{"compound": "GePSe", "space_group": "Pnna", "method": "HSE06", "calculated minimum direct energy gap [eV]": 2.41, "calculated band gap including spin-orbit coupling [eV]": 2.21}
{"compound": "CrO(PO4)", "space_group": "Pnma", "method": "HSE06", "calculated minimum direct energy gap [eV]": 3.24}
{"compound": "CsRb2KV2O7", "space_group": "C2/m", "method": "HSE06", "calculated minimum direct energy gap [eV]": 5.13, "calculated band gap including spin-orbit coupling [eV]": 5.06}
{"compound": "CaCdCl4", "space_group": "P2/m", "method": "HSE06", "calculated minimum direct energy gap [eV]": 5.27, "calculated band gap including spin-orbit coupling [eV]": 5.26}
{"compound": "NbRhCuGa", "space_group": "F-43m", "method": "HSE06", "calculated minimum direct energy gap [eV]": 1.31, "calculated band gap including spin-orbit coupling [eV]": 0.51}
{"compound": "CaBiO3", "space_group": "C2/m", "method": "HSE06", "calculated minimum direct energy gap [eV]": 2.03, "calculated band gap including spin-orbit coupling [eV]": 1.25, "calculated Eg^dir (with SOC) [eV]": 1.96}
{"compound": "Fe4(PO4)3(OH)3", "space_group": "C2/c", "method": "r²SCAN+U", "calculated minimum direct energy gap [eV]": 2.62}
{"compound": "V(PO4)(OH)", "space_group": "P-1", "method": "HSE06", "calculated minimum direct energy gap [eV]": 2.77}